Computed values

| formula | symmetry | theory | DOS at E$_F$ [per eV per atom] |
|---|---|---|---|
| Ca$_5$Pd$_2$Si | I4/mcm, #140 | DFT (r2SCAN) | 0.51 |
| BaSn$_2$Sb$_2$ | R-3m, #166 | r2SCAN+rVV10 | 0.009 |
| Fe$_6$IrGe | P4/mmm, #123 | DFT (r2SCAN) | 0.62 |
| LaMgPd2Si2 | P-3m1 | DFT (r2SCAN) | 0.48 |
| Mg2Ir4In2B | I4/mmm | DFT (r2SCAN) | 0.25 |
| RhCu2Zn | I-4m2 | DFT (r2SCAN) | 0.35 |
| AcPdPtO$_6$ | P-31c, #163 | DFT (r2SCAN) | 0.56 |
| YFe2C2 | Fddd | DFT (r2SCAN) | 0.61 |
| MgNiCuZn | F-43m, #216 | DFT (r2SCAN) | 0.39 |
| YRh$_5$Sb$_2$ | Immm, #71 | DFT (r2SCAN) | 0.66 |
| CaMn$_4$S$_8$ | R-3m, #166 | DFT (r2SCAN) | 0.35 |
| Y10PtAl3 | P63/mmc | DFT (r2SCAN) | 0.74 |
| hafnium diphosphide (HfP$_2$) | Pnma, #62 | DFT (r2SCAN) | 0.11 |
| MgMn$_3$Ru$_3$P$_4$ | P-6m2, #187 | DFT (r2SCAN) | 0.51 |
| Mn$_2$RhIr$_9$ | P4/mmm, #123 | DFT (r2SCAN) | 0.88 |
| ScNi$_2$Zn$_4$ | I4/mmm, #139 | DFT (r2SCAN) | 0.44 |
| Y$_6$Pt$_2$Te$_3$S | C2/m, #12 | r2SCAN+rVV10 | 0.49 |
| InSn$_2$S$_4$ | Cmmm, #65 | DFT (r2SCAN) | 0.26 |
| SrCaInGa | F-43m, #216 | DFT (r2SCAN) | 0.47 |
| La$_5$PdBi$_2$ | Pnma, #62 | r2SCAN+rVV10 | 0.84 |
| MnPd$_6$Cu$_3$ | P2$_1$/m, #11 | DFT (r2SCAN) | 0.59 |
| PdCuAl$_2$ | P4/mmm, #123 | DFT (r2SCAN) | 0.20 |
| Sc$_4$Mg$_3$Au | P4/mmm, #123 | DFT (r2SCAN) | 0.68 |
| Sc$_8$NiAu$_2$ | C2/m, #12 | DFT (r2SCAN) | 0.46 |